{"compound": "HfTi2N3", "space_group": "I4/mmm", "system": "(110) surface, 6.5 Å film", "method": "GGA-PBEsol", "surface energy [J/m²]": 1.52}
{"compound": "C40 VSi2", "space_group": "P6422", "system": "(0001) surface, 12.6 Å film", "method": "BLYP", "remark": "doubtful: it includes the strain energy of another functional's geometry", "surface energy [J/m²]": 1.44}
{"compound": "CO2", "space_group": "P3121", "system": "(0001) surface, 7.7 Å film", "method": "GGA-PBE", "surface energy [J/m²]": -1.08}
{"compound": "anatase titanium dioxide", "space_group": "I4₁/amd", "system": "(110) surface plane, 5.4 Å film", "method": "PET-OMat-S (machine-learned potential)", "surface energy [J/m²]": 0.90, "observed": "TiO2 (anatase, I41/amd): mean surface energy 0.7 J/m²"}